- dissociative electron ionisation of an isolated MoH2Cl3 molecule giving neutral MoH2Cl2, Cl⁺ and 2 outgoing electrons: B2GP-PLYP-D3(BJ)//ωB97X-D3(BJ) (remark: not checked against measurements) thermochemical threshold energy at 0 K 16.24 eV
- the gas-phase dissociative electron attachment e⁻ + SiFI → SiF⁻ + I: B2GP-PLYP-D3(BJ)//ωB97X-D3(BJ) (remark: not checked against measurements) thermochemical threshold energy at 0 K 2.29 eV
- the gas-phase dissociative electron attachment e⁻ + Co(iPr-amd) → Co⁻ + iPr-amd, iPr-amd: N,N'-diisopropylacetamidinato: PBE0-D3(BJ)//ωB97X-D3(BJ) (remark: not checked against measurements) thermochemical threshold energy at 0 K 2.12 eV
- gas-phase negative ion formation via e⁻ + TiCl4 → TiCl3⁻ + Cl: B2GP-PLYP-D3(BJ)//ωB97X-D3(BJ) (remark: not checked against measurements) thermochemical threshold energy at 0 K 2.01 eV
- the gas-phase dissociative ionization e⁻ + Mo(PF3)5 → Mo(PF3)4⁺ + PF3 + 2 e⁻: ωB97M-V//ωB97X-D3(BJ) (remark: not checked against measurements) thermochemical threshold energy at 0 K 9.69 eV
- gas-phase ion-pair formation e⁻ + CF3CH=CHF → CF3CHCF⁺ (rearranged) + H⁻ + e⁻, parent molecule: (E)-1,3,3,3-tetrafluoropropene: B2GP-PLYP-D3(BJ)//ωB97X-D3(BJ) (remark: not checked against measurements) thermochemical threshold energy at 0 K 11.20 eV
- dissociative ionization of gaseous Ir(SiH3)(CO)2 to Ir(CO)2⁺ + SiH3 + 2e⁻ by electron impact: ωB97M-V//ωB97X-D3(BJ) (remark: not checked against measurements; a ground state's spin is unsure) thermochemical threshold energy at 0 K 11.18 eV
- dissociative electron ionisation of an isolated SiCl3(OH) molecule giving neutral SiCl2(OH), Cl⁺ and 2 outgoing electrons: B2GP-PLYP-D3(BJ)//ωB97X-D3(BJ) (remark: not checked against measurements) thermochemical threshold energy at 0 K 17.61 eV
- the gas-phase dissociative electron attachment e⁻ + SnH3(tBu) → SnH2(tBu) + H⁻: PBE0-D3(BJ)//ωB97X-D3(BJ) (remark: not checked against measurements) thermochemical threshold energy at 0 K 2.49 eV
- the gas-phase dissociative electron attachment e⁻ + ZrF2Cl → ZrFCl⁻ + F: PBE0-D3(BJ)//ωB97X-D3(BJ) (remark: not checked against measurements; a ground state's spin is unsure) thermochemical threshold energy at 0 K 5.65 eV
- gas-phase dissociative ionization e⁻ + SiH3Ph → SiH2Ph⁺ + H + 2 e⁻: CCSD(T)//ωB97X-D3(BJ) (remark: not checked against measurements) thermochemical threshold energy at 0 K 10.64 eV
- the gas-phase ion-pair formation e⁻ + ZrFCl2 → ZrCl2⁺ + F⁻ + e⁻: ωB97M-V//ωB97X-D3(BJ) (remark: not checked against measurements) thermochemical threshold energy at 0 K 10.70 eV
- gas-phase ion-pair formation e⁻ + MoCl2(NMe2) → MoCl(NMe2)⁺ + Cl⁻ + e⁻: CCSD(T)//ωB97X-D3(BJ) (remark: not checked against measurements) thermochemical threshold energy at 0 K 7.65 eV
- dissociative electron ionisation of an isolated CHF2I molecule giving neutral CHF2, I⁺ and 2 outgoing electrons: B2GP-PLYP-D3(BJ)//ωB97X-D3(BJ) (remark: this method's mean absolute error is over its lab check's limit) thermochemical threshold energy at 0 K 12.40 eV
- the gas-phase dissociative ionization e⁻ + AlH(OiPr) → Al(OiPr) + H⁺ + 2 e⁻: CCSD(T)//ωB97X-D3(BJ) (remark: not checked against measurements) thermochemical threshold energy at 0 K 15.02 eV
- gas-phase negative ion formation via e⁻ + RhCl2Br → RhClBr⁻ + Cl: PBE0-D3(BJ)//ωB97X-D3(BJ) (remark: not checked against measurements; a ground state's spin is unsure) thermochemical threshold energy at 0 K -1.16 eV